Computed values

Within HSE06+D3(BJ), V_W near the a-HfO₂/1L-WSe₂ interface (3.2 Å into the monolayer WSe2 from interface 2, at a site bonded to 6 Se) (remark: one site in one model; one charge is only metastable; this method missed its lab check) is found to have a CTL (+1/0) referenced to the VBM of single-layer WSe₂ of -0.08 eV, a (+1/0) defect level below EC of 1L WSe₂ of 1.83 eV, a +1/0 trap level above the valence band edge of amorphous HfO₂ of 2.21 eV and a trap depth below the conduction band of amorphous HfO₂, +1/0 transition of 3.34 eV.

Within TASK, V_Se near the a-Al₂O₃/1L-WSe₂ interface (1.6 Å into the monolayer WSe2 from interface 1, at a site bonded to 3 W) (remark: one site in one model; includes a wider rearrangement of the stack; the same calculation in HSE06 missed its lab check) is found to have a CTL (0/-1) referenced to the VBM of single-layer WSe₂ of 1.22 eV.